r2SCAN predicts that BaCdSbF (P4/nmm) has a formation energy of -2.04 eV/atom.

HSE06 gives the cadmium rhodium silicide CdRhSi2 (P4/nmm) a formation energy of -0.32 eV/atom.

HSE06 predicts that MgTiIrAl intermetallic (F-43m) has a formation energy of -0.80 eV/atom.

TPSS gives CaCu4P2 (P42/mnm) (remark: doubtful: it includes the strain energy of another functional's geometry) a formation energy of -0.44 eV/atom.

HSE06 gives the titanium ruthenium nickel phosphide Ti2RuNiP2 (I-42d) a formation energy of -1.00 eV/atom.

LDA gives Ge4SeTe3 (Pm) a formation energy of -0.13 eV/atom.

r2SCAN gives EuCu4Sn2 intermetallic (I4/mcm) a formation energy of -0.26 eV/atom.

HSE06 gives CdHgSe2 (Fd-3m) (remark: doubtful: it includes the strain energy of another functional's geometry) a formation energy of -0.33 eV/atom.

AM05 gives Al5N2PAs2 (Imm2) (remark: doubtful: it includes the strain energy of another functional's geometry) a formation energy of -0.62 eV/atom.

r2SCAN gives the calcium lutetium ruthenium oxide Ca2LuRuO6 (C2/m) a formation energy of -2.75 eV/atom.

MACE-MPA-0 (machine-learned potential) gives Ba4RuAu intermetallic (C2/m) a formation energy of -0.07 eV/atom.

r²SCAN+rVV10 predicts that the chromium tin carbide Cr2SnC (R3m) has a formation energy of 0.07 eV/atom.